compound	symmetry	system	method	remark	result
AuLaO$_{3}$	R$\bar{3}$c, No. 167	-	MACE-MPA-0 (machine-learned potential)	without LO-TO splitting	top zone-centre optical mode 459 cm-1
PdV$_{5}$	Cmmm, No. 65	-	hybrid DFT (HSE06)	-	density of states N(E) averaged over approximately E$_{F}$ ± 0.2 eV 0.600 states/eV per atom
CaAg2Sn3	P6/mmm	on the lattice of BaAg2Sn3	MS-PBEl	-	density of states N(E) averaged over approximately E$_{F}$ ± 0.2 eV 0.396 states/eV per atom
Sn$_{2}$TiSSe$_{5}$	P3m1, No. 156	-	r2SCAN+rVV10	-	a-axis lattice constant 3.717 Å; cell length c 18.40 Å; crystal density 5.373 g/cc; nearest-neighbor distance averaged over all atoms 2.631 Å
La3Se2SF3	R32	-	PET-MAD-S 1.6+D3(BJ) (machine-learned potential)	-	isotropic shear modulus μ (Hill approximation) 38.67 GPa; Hill Young's modulus E$_{H}$ 100.9 GPa; C11 165.9 GPa; C12 93.32 GPa; C13 32.91 GPa; C33 141.2 GPa
ordered Cd$_{0.5}$Zn$_{0.5}$Te	P$\bar{4}$m2, No. 115	-	hybrid DFT (HSE06)	-	wavenumber of the lowest-lying optical phonon at the Brillouin zone centre (negative if imaginary) 35.21 cm-1
Nb$_{2}$TiSrO$_{8}$	C2/m, No. 12	-	DFT (r2SCAN)	-	conduction-band effective mass 1.43 m_e
Pt$_{2}$FeZr	C2/m, No. 12	-	hybrid DFT (HSE06)	-	net magnetization 0.62 μB/atom
ordered AlP$_{0.6}$Sb$_{0.4}$	R3m, No. 160	biaxial ε$_{∥}$ = -3%, (10$\bar{1}$0) plane	DFT (r2SCAN)	-	atomic volume 22.9 Å^3/atom
TiHfAu	P-3m1	-	DFT-PBEsol	-	wavenumber of the lowest-lying optical phonon at the Brillouin zone centre (negative if imaginary) 59.36 cm-1
Li$_{3}$SbS$_{3}$Te	R3m, No. 160	-	DFT-PBEsol	-	heat of formation -0.69 eV per atom
Zn$_{3}$Ca$_{2}$S$_{4}$Se	I$\bar{4}$m2, No. 119	-	PBE0	-	calculated bandgap 3.75 eV
ordered In$_{0.25}$Ga$_{0.75}$P$_{0.75}$As$_{0.25}$	R3m, No. 160	biaxial ε$_{∥}$ = -1.5%, (0001) plane	MS0	doubtful: the differences between the cells may be largely numerical noise or rounding	calculated min. direct gap 0.671 eV
ordered AgAlSe$_{0.5}$S$_{1.5}$	C2, No. 5	-	hybrid DFT (HSE06)	-	atomic volume 22.2 Å^3/atom
molybdenum diphosphide	C2/m, No. 12	-	DFT (r2SCAN)	-	heat of formation -0.52 eV per atom
SrZrAs2O8	C2/m	-	DFT (r2SCAN)	-	minimum first-shell distance around Zr 2.037 Å; longest center-to-vertex distance in the Zr coordination polyhedron 2.116 Å